First-principles data

Formula; Space group; Case; Method; Calculated band gap [eV]; lab value
zirconium diselenide; R-3m; (0001)-plane biaxial strain: +1.5%; HSE06+D3; 1.14; unstrained ZrSe2 (P-3m1): band gap = 1.2 eV
Ru2NiAl3; P-3m1; external pressure of 7.5 GPa; mBEEF; 0.00; -